* ZrAlCSi in #123: r2SCAN density of states N(E) averaged over approximately E_F ± 0.2 eV 0.497 states/eV per atom, Fermi velocity averaged over the Fermi surface 5.752 10⁵ m/s